Simulation summary

gas-phase dissociative electron attachment e⁻ + CH3CF=CH2 → CH3CFCH⁻ (as loosely held pieces) + H, parent molecule: 2-fluoropropene; B2GP-PLYP-D3(BJ)//ωB97X-D3(BJ) (remark: not checked against measurements); thermochemical threshold at 0 K 2.73 eV
O⁺ fragment ion production via e⁻ + MoOCl2 → MoCl2 + O⁺ + 2e⁻ in the gas phase; r2SCAN-D4//ωB97X-D3(BJ) (remark: not checked against measurements); thermochemical threshold at 0 K 20.46 eV
gas-phase dissociative electron attachment e⁻ + HfCl3(SMe) → HfCl2(SMe)⁻ + Cl; CCSD(T)//ωB97X-D3(BJ) (remark: not checked against measurements; a ground state's spin is unsure); thermochemical threshold at 0 K 4.05 eV
gas-phase DEA reaction CHCl2I + e⁻ → CCl2I + H⁻; ωB97M-V//ωB97X-D3(BJ) (remark: not checked against measurements); thermochemical threshold at 0 K 3.15 eV
gas-phase dissociative ionization e⁻ + ZrCl3(NEtMe) → ZrCl2(NEtMe) + Cl⁺ + 2 e⁻; ωB97M-V//ωB97X-D3(BJ) (remark: not checked against measurements); thermochemical threshold at 0 K 18.01 eV
the gas-phase dissociative electron attachment e⁻ + GeEtCl → GeCl + C2H5⁻; r2SCAN-D4//ωB97X-D3(BJ) (remark: not checked against measurements); thermochemical threshold at 0 K 2.77 eV
formation of the CO⁺/Cl⁻ ion pair in electron collisions with free ClCO molecules; r2SCAN-D4//ωB97X-D3(BJ) (remark: not checked against measurements); thermochemical threshold at 0 K 11.05 eV
Cl⁺ fragment ion production via e⁻ + WH2Cl2 → WH2Cl + Cl⁺ + 2e⁻ in the gas phase; B2GP-PLYP-D3(BJ)//ωB97X-D3(BJ) (remark: not checked against measurements); thermochemical threshold at 0 K 17.41 eV
the gas-phase dissociative ionization e⁻ + GeF2Br → GeFBr + F⁺ + 2 e⁻; B2GP-PLYP-D3(BJ)//ωB97X-D3(BJ) (remark: not checked against measurements); thermochemical threshold at 0 K 20.48 eV
gas-phase dissociative electron attachment e⁻ + AlH2(iPr) → AlH(iPr)⁻ + H; B2GP-PLYP-D3(BJ)//ωB97X-D3(BJ) (remark: not checked against measurements); thermochemical threshold at 0 K 2.55 eV
formation of the ScBr⁺/O⁻ ion pair in electron collisions with free ScOBr molecules; ωB97M-V//ωB97X-D3(BJ) (remark: not checked against measurements; unsure, as CCSD(T) disagrees); thermochemical threshold at 0 K 11.95 eV
the gas-phase dissociative electron attachment e⁻ + Hf(SH) → Hf + SH⁻; ωB97M-V//ωB97X-D3(BJ) (remark: not checked against measurements; an atom's spin-orbit lowering may be too small; the neutral has a lower form); thermochemical threshold at 0 K 1.49 eV